Computed values

Within r²SCAN, F4 Gd3 Se2 [No. 139] (remark: doubtful: the run may have ended in a false, metastable or unconverged electronic or spin state) is found to have a net magnetic moment μ of 2.29 μB/atom.

Within LDA (VWN), Co6 Mo1 Pt1 [No. 123] is found to have a net magnetic moment μ of 0.73 μB/atom.

Within r²SCAN, Fe5Cd [Cmmm] is found to have a net magnetic moment μ of 2.20 μB/atom.

Hf2Zr2CrN5 [Immm] (spins ferromagnetic) was studied in r²SCAN, where its net magnetic moment μ equals 0.29 μB/atom.